First-principles data

| Formula | Case | Functional | Remark | Result |
|---|---|---|---|---|
| glassy germanium-phosphorus-tellurium-selenium (30 at.% Ge, 10 at.% P, 43 at.% Te and 17 at.% Se) | - | r2SCAN+rVV10 | a learned potential made the glass; this method failed its lab check; its conductivities tend to be low | Allen-Feldman thermal conductivity at 100 K 0.127 W/m-K; Allen-Feldman thermal conductivity at 150 K 0.133 W/m-K; Allen-Feldman thermal conductivity at 200 K 0.135 W/m-K; Allen-Feldman thermal conductivity at 250 K 0.136 W/m-K; Allen-Feldman thermal conductivity at 400 K 0.137 W/m-K; Allen-Feldman thermal conductivity at 500 K 0.137 W/m-K |
| glassy Al2O3 | Ca_i defect | hybrid DFT (HSE06) | this method failed its lab check; a learned potential made the glass; the carrier often lies away from the defect | σ of ε(+2/+1) − E_VBM over sites 0.37 eV; σ of ε(+2/0) − E_VBM over sites 0.32 eV |
| glassy Si23.5Mg7La6.2O63.3 | - | a learned potential | - | mass density ρm 3.173 g cm⁻³; number density of atoms 70.535 atoms/nm³; cation coordination number (average) 4.634 |
| glassy (Al0.51B0.49)2O3 | - | r2SCAN+rVV10 | a learned potential made the glass | average Al Born effective charge Z* 2.79 e; average B Born effective charge Z* 2.20 e; average O Born effective charge Z* -1.67 e |